According to PBEsol at r2SCAN's lattice, a C antisite on the Si site adjacent to a Ga-on-Si substitution in 4H-silicon carbide (4H host, defect with charge 0 and Cs point-group symmetry) has a bond length C-C (the shortest at the defect) of 1.611 Å.